DFT results

[DFT (r2SCAN)] monoclinic PbLaCoRuO6 (Pc): crystallographic density Dx = 8.13 g/cc, energy above the convex hull of competing phases = 47 meV per atom, cohesion energy = 5.35 eV atom⁻¹
[DFT (r2SCAN)] orthorhombic PuV4O12 (Pbcn): crystallographic density Dx = 3.66 g/cc, energy above the convex hull of competing phases = 15 meV per atom, cohesion energy = 5.95 eV atom⁻¹
[r²SCAN+rVV10] InSiPS (P63mc): crystallographic density Dx = 3.70 g/cc, energy above the convex hull of competing phases = 118 meV per atom, cohesion energy = 3.86 eV atom⁻¹
[DFT (r2SCAN)] orthorhombic Ba5Ga6O14 (Cmc2_1): crystallographic density Dx = 5.45 g/cc, energy above the convex hull of competing phases = 42 meV per atom, cohesion energy = 5.18 eV atom⁻¹